Computed values

BeSnAsP (Cc, no. 9) | r2SCAN | volume 21 Å3/atom
MnRhO2(SeO3) (Pc, no. 7) | r²SCAN+U+rVV10 | volume 11 Å3/atom
Sc2RhO5 (P2/c, no. 13) | r2SCAN | volume 12 Å3/atom
YCrNbO6 (P2/c, no. 13) | r²SCAN+U | volume 11 Å3/atom